Task: estimate the PET-MAD-S 1.6 (machine-learned potential) result for ordered Al0.625Ga0.375Sb0.5As0.5 in Cm (remark: without LO-TO splitting).
Answer: top zone-centre optical mode 401 cm-1

Measurements on AgGaS2 (I-42d) find a formation enthalpy of -302.8 kJ/mol, or -0.7846 eV/atom (298 K, EMF).
Task: estimate the LDA result for chalcopyrite silver gallium disulfide in I-42d.
Answer: ΔH_f -0.58 eV/atom